Calculations on Ta15Ru (Pm-3m) with GGA-PBEsol yield a cell volume per atom of 17.4 Å³/atom. With HSE, we obtain for Cs2CdClI3 (Immm, no. 71) a cell volume per atom of 44.7 Å³/atom. Calculations on Fe5Pt4 (I4/mmm) (spins alternating (001) planes) with TM yield a theoretical energy band gap of 0.00 eV. With PET-OMat-S (machine-learned potential), we obtain for Mo3Mg (Pm-3n, no. 223) a Hill shear modulus of 24.64 GPa, a polycrystalline Young's modulus (Hill) of 70.54 GPa, an elastic tensor component C11 of 197.3 GPa, an elastic tensor component C12 of 158.6 GPa, an elastic tensor component C44 of 28.96 GPa and a Hill-averaged Poisson ratio of 0.431. With B3PW91, we obtain for Pb3SeSTe (C2/c, no. 15) a theoretical energy band gap of 1.25 eV. With DFT-LDA, we obtain for ordered Ge0.75Si0.25C (P-6m2, no. 187) (+2% [11-20] uniaxial strain) a conduction-band effective mass of 0.34 m_e. With GGA-PBEsol, we obtain for a sheet of SnGeSe4 a CBM depth below vacuum of 5.52 eV. Calculations on BaPtSi3 (I4mm, no. 107) ((001)-plane biaxial strain: -4.5%, cell clamped out of plane) with r²SCAN yield a density of electronic states g(E) within roughly 0.2 eV on either side of the Fermi level of 0.278 states/eV per atom, a ΔE vs. the undeformed cell of 64.59 meV atom⁻¹ and a direction-averaged in-plane stress σip (positive for tension) of -12.95 GPa. With DFT-LDA, we obtain for BaPb2Te3 (P-3m1, no. 164) ((0001)-plane biaxial strain: +1%, cell clamped out of plane) a directionally averaged hole effective mass (harmonic mean) of 0.327 m_e and a 50th-percentile optical transition energy of 2.683 eV. With rVV10, we obtain for CTe2 (P42/mnm) a directionally averaged hole effective mass (harmonic mean) of 0.400 m_e. Calculations on PtNi2In4 (R-3m, no. 166) (+3% axial strain along [0001] at fixed cross-section) with MACE-MPA-0 (machine-learned potential) yield a ΔE vs. the undeformed cell of 4.802 meV atom⁻¹ and a uniaxial stress (tension positive) of 2.533 GPa. Calculations on Sn2C9Si5 (R3m) with GGA-PBEsol yield a cell volume per atom of 11.3 Å³/atom. Calculations on Fe13Ga3 (Amm2, no. 38) (external pressure of 10 GPa) with PET-OMat-S (machine-learned potential) yield a cell volume per atom of 10.6 Å³/atom. With MACE-MPA-0 (machine-learned potential), we obtain for BePb4S5 (R-3m, no. 166) an elastic tensor component C11 of -368.1 GPa, an elastic tensor component C12 of 482.9 GPa, an elastic tensor component C13 of 49.30 GPa, an elastic tensor component C33 of 94.38 GPa and an elastic tensor component C44 of -58.23 GPa. With GGA-PBEsol, we obtain for B4PBiSb2 (Pmm2, no. 25) a cell volume per atom of 16.7 Å³/atom. Calculations on CdAl2SnO6 (P-3m1, no. 164) (under biaxial strain of -1% in the (0001) plane) with MACE-MPA-0+D3(BJ) (machine-learned potential) yield a cell volume per atom of 11.6 Å³/atom.